First-principles data

crystal & space group & case & functional & remark & result \\
\hline
BN(C(CH3)(NCH3))(CH3)/Co(0001) & - & - & RPBE//rev-vdW-DF2 & the same calculation in rev-vdW-DF2 missed its lab check & formation energy relative to BH3(g), NH3(g), CH4(g) and H2(g) 3.74 eV \\
otherwise clean GaAs(110) & - & reaction H* + H* → H2(g) (recombinative desorption) at two bonded surface atoms (Ga-H and As-H), 1.35 nm² cell & rev-vdW-DF2//r2SCAN+rVV10 & not checked against measurements & ΔE_rxn (separated products) 0.00 eV; energy of reaction to the adsorbed products (desorption not included) -0.05 eV; energy of desorption of the gaseous product 0.05 eV \\
gas-phase reaction of Nb(SH) with a free electron to produce Nb and the SH⁻ anion & - & - & PBE0-D3(BJ)//ωB97X-D3(BJ) & not checked against measurements & thermochemical threshold Eth(0 K) 1.35 eV \\
In2O3 in the amorphous phase & - & H atom (of a hydroxyl; nearest O at 0.970 and 2.29 Å; its O has In at 2.23 Å (which has 6 O), In at 2.32 Å (6 O), In at 2.33 Å (6 O)) at interstitial H (charge +1; as a hydroxyl; nearest metals In at 2.5 Å, In at 2.6 Å, In at 2.7 Å, In at 2.8 Å and In at 3.0 Å) & HSE06 on r2SCAN geometries & such values missed their lab check, which had only other elements; a learned potential made the glass & ²H C_Q 0.292 MHz; EFG asymmetry parameter η 0.03 \\
wurtzite Al0.67Sc0.33N(0001) thin-film capacitor with its top and bottom Pt(001) electrodes shorted together & - & tFE = 8 cation layers, ordered alloy (minority-cation zigzag chains), Pt (fcc) strained to the FE, abrupt interfaces, single domain & r2SCAN+rVV10 & not checked against measurements & lower principal misfit strain in the electrode fitted to the film (+ tensile, − compressive) 1.3 %; maximum principal strain of the electrode matched to the film (tensile positive) 5.8 % \\
reaction BCl2(OH2)⁺(g) → BCl2(g) + H2O⁺(g) & - & - & ωB97M-V//ωB97X-D3(BJ) & not checked against measurements & D(0 K) 7.26 eV \\
NbSi2 & P6222, #180 & 0.2 atomic percent excess silicon & PBEsol + transition-state theory with r2SCAN vibrations & the same calculation in r2SCAN missed its lab check on diffusion in compounds; a lower path may exist & activation energy for net-transport (non-tracer) diffusion of Si in the basal plane at 300 °C 2.79 eV; log10 D of Si (D in cm²/s, net transport, not tracer) at 100 °C, perpendicular to the c axis -39.6; log10 D of Si (D in cm²/s, net transport, not tracer) at 300 °C, perpendicular to the c axis -26.4; log10 D of Si (D in cm²/s, net transport, not tracer) at 400 °C, perpendicular to the c axis -22.8 \\
free-standing ZrO2 slab (parent phase: tetragonal P42/nmc, orientation: (110), cation layers: 6) & - & indexed with a = 3.6 Å, b = 3.6 Å, c = 5.2 Å, coverage of 1 H2O per 26 Å² on each surface & one-shot HSE06 on r2SCAN+rVV10 orbitals and geometries & not checked against measurements; it may have no barrier to the lower form; sensitive to the arrangement of H; only metastable & ΔIP vs. bare film (bulk VBM reference, mean of both surfaces) -0.95 eV \\
wurtzite AlN & P63mc & Pd on Al's site, neutral, 3 unpaired electrons, 1e20 defects/cm³, 300 K, relaxation-time approximation & r2SCAN + T-matrix and Boltzmann transport & this method missed its lab check; leaves out scattering by the defect's spin or reorientation & phonon frequency at 50% cumulative lattice thermal conductivity 6.1 THz; phonon mean free path ℓ at which the normalised accumulated κ is 50% 67 nm \\
otherwise H-covered Si(001)-2×1 with rebonded SB steps & - & reaction AsH3(g) → AsH2* + H* (dissociative adsorption) at the two atoms of the upper terrace's last dimer (bare Si and bare Si), 4.73 nm² cell & r2SCAN+rVV10 & not checked against measurements & binding energy before reaction (negative if bound) -0.64 eV; energy of the product relative to the separated reactants -2.48 eV \\
non-crystalline In–Ga–Zn oxide with [In]:[Ga]:[Zn] = 3:1:2 & - & Zn atom (bonded to 4 O; 3.40 Å from the defect) at an O vacancy (charge 0; the missing O was bonded to 1 In and 3 Zn; nearest metals In at 1.7 Å, Zn at 2.0 Å, Zn at 2.3 Å, Zn at 2.5 Å and Zn at 3.4 Å) & LAK on r2SCAN geometries & such values missed their lab check; a learned potential made the glass; it may ionize in a larger cell & nuclear quadrupole coupling constant C_Q of ⁶⁷Zn 26.9 MHz \\
hcp Ru(0001)–O–Ru(0001) junction with 15.8 O atoms per nm² & - & from bottom to top, no twist between close-packed directions & LAK + Landauer transport & the same calculation in r2SCAN missed its lab check on sharp joins of pure metals; an idealized interface & area-specific resistance 0.835 fΩ m²; mean electron reflection probability 58.8 %; area-normalised Landauer conductance, G/A 0.7040 ×10¹⁵ S/m² \\
aqueous-phase Ge–O bond scission by F⁻ in the Ge(OH)2F-OSiH3 model cluster for the oxide of SiGe & - & 3 additional explicit H₂O, etchant at 1 mol L⁻¹, associative reaction path & LC-ωPBE-D3(BJ)/SMD//B3LYP-D4 & this method missed its lab check & Gibbs free energy barrier at 25 °C (largest rise from the reactants or any preceding minimum) 55.0 kJ/mol; log10 of the pseudo-first-order Eyring rate constant per bond in s⁻¹ at 25 °C and 1 mol/L etchant 3.2 \\
alpha-quartz SiO2 & P3221, #154 & nearest-neighbor H_{i}–Vac_{Si} pair, charge +1, spin 1, about C1 symmetry, nucleus: Si with 4 O at 1.58 to 1.69 Å, 3.9 Å from the atom with the most spin & r2SCAN on HSE06 geometries & the isotropic part lacks core polarization & isotropic ²⁹Si hyperfine parameter A_iso -0.05 MHz; axial component b of the ²⁹Si hyperfine tensor (A∥ = a + 2b) -0.31 MHz \\
monoclinic (P21/c) HfO2 with Al on 6.25% of the cation sites and compensating vacancies on 1.56% of the O sites, with the dopants filling adjacent cation planes in turn, normal to the polar phase's c axis & - & stress-free, Hf30Al2O63 cell & LDA & not checked against measurements & mean optical dielectric constant 4.87 \\
the gas-phase silylation Ir(acac)(CO)2 + SiH2Cl2 → Ir(SiHCl2)(CO)2 + Hacac & - & Hacac: acetylacetone (enol), acac: acetylacetonate & r2SCAN-D4//ωB97X-D3(BJ) & not checked against measurements & singlet TS enthalpy at 298 K with respect to the isolated reactants (step 2 of 2) 85.7 kJ/mol \\
Cl-terminated Si(001)-(2×1) & - & reaction SiH2(g) + Cl* → SiH2Cl* (insertion in a surface bond) at a surface Ge atom next to Si, surface cell area 2.36 nm² & HSE06-D3(BJ)//r2SCAN+rVV10 & not checked against measurements; a higher saddle may lie on the way; a lower path may exist & activation energy with respect to the adsorbed reactant 1.11 eV; Ea,rev 2.44 eV \\
bare Mo(110) slab & - & inhibitor layer of 2,2,6,6-tetramethyl-3,5-heptanedione (enol) (bound by Hthd → C11H19O2* + ½ H2), surface cell area 1.54 nm², 0.7 molecules nm⁻² & r2SCAN+rVV10 & - & mean C-Mo bond length to the surface 2.31 Å; mean O-Mo bond length to the surface 2.23 Å; average Bader partial charge of the largest surface-bound fragment of a molecule -1.83 e; change in cell dipole moment relative to the uninhibited surface, positive with the positive end outward 0.85 e Å \\
alpha-Al2O3 & - & nearest-neighbor Ca_{Al}–C_{Al} pair, charge state -2, C1 symmetry & r2SCAN & - & smallest bond length r(C–O) at the defect centre 1.308 Å; net integrated spin magnetization 0 Bohr magnetons \\
InGaZnO4 in the amorphous phase & - & O atom (bonded to 3 In and 1 Zn; 3.43 Å from the defect) at interstitial H (charge -1; as H on metal; nearest metals Zn at 1.7 Å, In at 1.8 Å, Zn at 2.8 Å, In at 2.8 Å and Ga at 2.9 Å) & LAK on r2SCAN geometries & such values missed their lab check; a learned potential made the glass; usually not the lowest form at this charge; the sign means little, as η is near 1 & ¹⁷O QCC (C_Q) 2.26 MHz \\
Ge & - & Pt_{Ge} defect, 1 × 10²⁰ neutral defects per cubic centimeter & PBEsol (partly with r2SCAN force constants) + T-matrix and Boltzmann transport & the same calculation in r2SCAN missed its lab check; rough, as its electronic state depends on the k-points; the host's gap nearly or wholly closes in this functional; rough, as an atom is too loosely held to be harmonic; the force constants are rough & average inverse relaxation time for phonon-defect scattering at 0.5 THz (mass term only) 0.044 ns⁻¹; average inverse relaxation time for phonon-defect scattering at 1 THz (mass term only) 1.2 ns⁻¹; average inverse relaxation time for phonon-defect scattering at 1.5 THz (mass term only) 32 ns⁻¹; average inverse relaxation time for phonon-defect scattering at 2 THz (mass term only) 42 ns⁻¹; average inverse relaxation time for phonon-defect scattering at 3 THz (mass term only) 21 ns⁻¹; average inverse relaxation time for phonon-defect scattering at 4 THz (mass term only) 15 ns⁻¹ \\
amorphous Si3N4 with 4.3 NH2 and 4.3 NH per nm² & - & reaction [C4H7O2]* + Ru(tmm)(CO)3 → [C4H7O2]Ru(tmm)(CO)2* + CO (Ru(tmm)(CO)3 = tricarbonyl(trimethylenemethane)ruthenium) at a full inhibitor layer of butanoic acid (bound by nPrCOOH + NH2* → C4H7O2* + NH3; 4.3 per nm²), less one molecule per cell,, 1.16 nm² cell, gas at 10 Pa & transition-state theory on r2SCAN+rVV10 & not checked against measurements; an unconfirmed saddle; its edge-sharing tetrahedra may be unusually reactive; one patch of a glass that a learned potential made; the slab has a lower form; with estimated vibrations & log10 of net reaction events per site per second at 150 °C, disregarding competing reactions -19.7; log10 of net reaction events per site per second at 250 °C, disregarding competing reactions -16.0; log10 of net reaction events per site per second at 350 °C, disregarding competing reactions -13.4 \\
gaseous CBr3 & - & name: tribromomethyl radical & B2GP-PLYP-D3(BJ)//ωB97X-D3(BJ) & not checked against measurements & vertical ionisation energy (VIE) 8.04 eV; vertical electron affinity EA_v 0.98 eV; EA_adiab 2.26 eV; VDE of the anion 3.21 eV \\
polar o-HfO2 (110) (bulk Pmn2_1, free-standing slab, 5 cation layers) & - & indexed with a = 3.4 Å, b = 5.1 Å, c = 3.8 Å, 2 × (O → NH) per 47 Å² on each surface & r2SCAN on r2SCAN+rVV10 geometries & not checked against measurements & surface energy per unit area (mean of both faces, relative to the crystal and free NH3 and H2O at 0 K) 2.16 J/m^2; energy measured from bulk monoclinic (P21/c) and reservoirs of free NH3 and H2O at 0 K 754.5 meV per cation; ΔE_bulk of the parent phase relative to the m-phase (P21/c) 125.0 meV per cation; formation energy per NH replacing one O of the pristine slab, using NH3 and producing H2O (negative if favorable) 1.091 eV \\